First-principles data

formula; symmetry; system; functional; remark; A_iso(¹³⁹La) [MHz]; anisotropic HF constant b of ¹³⁹La (defined by A∥ = a + 2b) [MHz]
A-La₂O₃; -; Y-on-La substitution neighboring an O interstitial, charge -1, spin 1/2, about Cs symmetry, nucleus: La with 8 O at 2.37 to 3.21 Å, 2.39 Å from the atom with the most spin, mean of 2 alike; DD-PBE0 on HSE06 geometries; "this charge is never the stable one; the isotropic part lacks core polarization"; -17.0; -1.16
monoclinic HfO2; P21/c; La on Hf's site next to Zr on Hf's site, charge +2, spin 3/2, about C1 symmetry, nucleus: La with 7 O at 2.34 to 2.42 Å, part of the defect, 4.31 Å from the atom with the most spin; r²SCAN on HSE06 geometries; the isotropic part lacks core polarization; 79.1; -11.0